First-principles data

Task: estimate the SCAN result for SnCd2HgSe4 in I-4 (remark: doubtful: it includes the strain energy of another functional's geometry).
Answer: energy relative to the composition-weighted average of SnHg3Se4 and SnCd3Se4 in their I-42m forms 3.494 meV/atom

Task: estimate the GGA-PBEsol result for SnCdHg2Se4 in I-42m.
Answer: energy relative to the composition-weighted average of SnHg3Se4 and SnCd3Se4 in their I-42m forms 2.413 meV/atom